Calculated properties

Q: What does HSE06 (on a learned potential's structures, which DFT didn't relax again where its forces were small, with any size correction from that potential's own relaxations, and in HSE06's lattice) give for PbNi(BO3)2 [R-3] (remark: here with no correction for the supercell's size)?
A: The migration barrier for O by vacancies along the easiest path, by HSE06 is 1.19 eV.

Q: What does a search for hops corrected in HSE06 (with a learned potential, which alone relaxed some or all structures) give for CsDyO2 [P6_3/mmc, #194]?
A: The migration barrier for O by vacancies along the easiest path, by HSE06 is 0.88 eV.

Q: What does a search for hops corrected in HSE06 (with a learned potential, which alone relaxed some or all structures) give for AlLa3O6 [Cmc2_1, #36] (ion: O, by: vacancy, directions: 1) (remark: here with no correction for the supercell's size)?
A: The migration barrier for O by vacancies along the easiest path, by HSE06 is 0.64 eV.

Q: What does a search for hops corrected in HSE06 (with a learned potential, which alone relaxed some or all structures) give for BiCa2CrO6 [Cmc2_1, #36] (ion: O, by: vacancy, directions: 1) (remark: here with no correction for the supercell's size)?
A: The migration barrier for O by vacancies along the easiest path, by HSE06 is 0.55 eV.

Q: What does a search for hops corrected in HSE06 (with a learned potential, which alone relaxed some or all structures) give for O4SnTi [P-42_1m, #113] (ion: O, by: vacancy, directions: 1) (remark: here with no correction for the supercell's size)?
A: The migration barrier for O by vacancies along the easiest path, by HSE06 is 1.16 eV.

Q: What does HSE06 (on a learned potential's structures, which DFT didn't relax again where its forces were small, with any size correction from that potential's own relaxations, and in HSE06's lattice) give for quadruple perovskite Cu3O12Sn4Sr (remark: here with no correction for the supercell's size)?
A: The migration barrier for O by vacancies along the easiest path, by HSE06 is 0.95 eV.

Task: estimate the a search for hops corrected in HSE06 (with a learned potential, which alone relaxed some or all structures) result for Ga2O6Sr3 [I4/mmm, #139] (ion: O, by: vacancy, directions: 1) (remark: here with no correction for the supercell's size).
Answer: migration barrier for O by vacancies along the easiest path, by HSE06 0.14 eV

Q: What does a search for hops corrected in HSE06 (with a learned potential, which alone relaxed some or all structures) give for orthorhombic CrGdO3 (ion: O, by: vacancy, directions: 1) (remark: here with no correction for the supercell's size)?
A: The migration barrier for O by vacancies along the easiest path, by HSE06 is 0.95 eV.

Task: estimate the a search for hops corrected in HSE06 (with a learned potential, which alone relaxed some or all structures) result for SrIr2O6 [P-31m].
Answer: migration barrier for O by vacancies along the easiest path, by HSE06 1.32 eV

Q: What does a search for hops corrected in HSE06 (with a learned potential, which alone relaxed some or all structures) give for Ni11O13Zn2 [Immm, #71] (remark: here with no correction for the supercell's size)?
A: The migration barrier for O by vacancies along the easiest path, by HSE06 is 2.06 eV.

Q: What does a search for hops corrected in HSE06 (with a learned potential, which alone relaxed some or all structures) give for Ca4MnO6 [R-3c, #167] (ion: O, by: vacancy, directions: 1) (remark: here with no correction for the supercell's size)?
A: The migration barrier for O by vacancies along the easiest path, by HSE06 is 0.79 eV.

Task: estimate the HSE06 (on a learned potential's structures, which DFT didn't relax again where its forces were small, with any size correction from that potential's own relaxations, and in HSE06's lattice) result for perovskite CrNdO3 (remark: here with no correction for the supercell's size).
Answer: migration barrier for O by vacancies along the easiest path, by HSE06 0.94 eV

Q: What does HSE06 (on a learned potential's structures, which DFT didn't relax again where its forces were small, with any size correction from that potential's own relaxations, and in HSE06's lattice) give for cubic O3SrTi?
A: The migration barrier for O by vacancies along the easiest path, by HSE06 is 0.44 eV.

Task: estimate the HSE06 (on a learned potential's structures, which DFT didn't relax again where its forces were small, with any size correction from that potential's own relaxations, and in HSE06's lattice) result for double perovskite La2MgO6Ti (remark: here with no correction for the supercell's size).
Answer: migration barrier for O by vacancies along the easiest path, by HSE06 0.66 eV

Q: What does a search for hops corrected in HSE06 (with a learned potential, which alone relaxed some or all structures) give for Ba7Mn6O19 [C2/m] (ion: O, by: vacancy, directions: 1) (remark: here with no correction for the supercell's size)?
A: The migration barrier for O by vacancies along the easiest path, by HSE06 is 0.92 eV.

Task: estimate the HSE06 (on a learned potential's structures, which DFT didn't relax again where its forces were small, with any size correction from that potential's own relaxations, and in HSE06's lattice) result for O20Sn7Ti3 [Cmmm, #65] (ion: O, by: vacancy, directions: 1).
Answer: migration barrier for O by vacancies along the easiest path, by HSE06 1.11 eV